DFT results

According to SevenNet-l3i5+D3(BJ) (machine-learned potential), Cu2InAlSe4 in I-4 (+0.75% biaxial strain in the (001) plane) has a lowest optical phonon at the zone centre (negative if imaginary) of 50.13 cm⁻¹.

According to PET-OMat-S (machine-learned potential), La6As2Se3S in C2 has a shear modulus (Hill average) of 33.92 GPa, a Young's modulus (Hill average) of 87.13 GPa, a Poisson's ratio (Hill average) of 0.284, a longitudinal speed of sound in a polycrystal of 4.292 km/s, a transverse speed of sound in a polycrystal of 2.356 km/s and an elastic Debye temperature of 256.4 K.

At the DFT (PBEsol) level, the Sc-Hf-Zr compound ScHf<sub>3</sub>Zr<sub>2</sub> in P-62m, no. 189 shows an energy of formation of 0.0 eV/atom.

According to DFT (PBEsol), Ca<sub>4</sub>H<sub>6</sub>BrCl in C2/m, no. 12 (+0.75% (010) biaxial strain) has an energy relative to the unstrained cell of 0.443 meV/atom and a mean in-plane stress, positive in tension of 0.666 GPa.

According to r2SCAN meta-GGA, barium bismuth oxide (Ba<sub>3</sub>Bi<sub>2</sub>O<sub>8</sub>) in R-3m, no. 166 has a mean electron mass of 0.37 m_e.

At the SevenNet-0 (machine-learned potential) level, strontium tin oxide (Sr<sub>3</sub>SnO<sub>4</sub>) in Amm2, no. 38 (remark: without LO-TO splitting) shows a top optical phonon of 396 cm-1.

According to TASK, VTe2 in P-6m2 (on the lattice of MoTe2) (remark: doubtful: the gap is so narrow that the bands may be crossed or inverted) has a theoretical band gap of 0.1 eV.

According to DFT (PBEsol), sodium rubidium potassium antimonide (NaRbKSb) in F-43m, no. 216 has a volume of 37 Å³/atom.

According to DFT-LDA, 2H-Ge (2H diamond input geometry) has an energy relative to the diamond structure of 17.82 meV/atom.

At the DFT (PBEsol) level, titanium arsenide (TiAs) in P4/nmm, no. 129 shows a density of 6.194 g/cm³, a mean distance to the nearest neighbour of 2.565 Å, a lattice constant a of 3.521 Å, a lattice constant c of 5.312 Å and a mean distance from the Ti site to its 6 nearest neighbours of 2.595 Å.

At the r2SCAN+D3(BJ) level, MoSnS<sub>2</sub>Se<sub>2</sub> in P-6m2, no. 187 shows a lowest optical phonon at the zone centre (negative if imaginary) of 26.38 cm⁻¹.

According to DFT-LDA, BaTa2O6 in P4/mmm (on the lattice of SrTa2O6) (remark: without LO-TO splitting) has a top optical phonon of 957 cm-1.